RbICl (P-1, triclinic), Na_Rb, 1-in-10 replacement by r2SCAN meta-GGA (remark: doubtful: it includes the strain energy of another functional's geometry) → energy of substitution 0.6 eV
beta′-Mg9Si5, Mo_Mg (11-fold site), 1-in-18 replacement by DFT (PBEsol) → energy of substitution 1.3 eV
Ag3PSe4 (Pmn2_1, orthorhombic), Ir_P, 1-in-4 replacement by PET-OMat-S (machine-learned potential) → energy of substitution 1.3 eV
Sb2AsS2 (C2/m, monoclinic), C_As, 1-in-6 replacement by PET-OMat-S+D3(BJ) (machine-learned potential) → energy of substitution 3.0 eV
Zr4BN2 (P21/m), P substituting for N, 1 in 8 by r²SCAN+D3(BJ)-ATM → energy of substitution 2.2 eV
MgZn3S2Te2 (Pm, monoclinic), P_S (next to 1 Mg and 3 Zn), 1-in-8 replacement by DFT-LDA (remark: doubtful: it includes the strain energy of another functional's geometry) → energy of substitution 1.9 eV
Pt4NiCu11 (Fmmm, orthorhombic), Mg_Cu (site 5 of 5), 1-in-22 replacement by r2SCAN meta-GGA → energy of substitution -1.0 eV
CaPtAs (Pmc2_1, orthorhombic), Sc_Ca (next to 4 As and 6 Pt), 1-in-8 replacement by r²SCAN+rVV10+SOC (remark: doubtful: it includes the strain energy of another functional's geometry) → energy of substitution 0.1 eV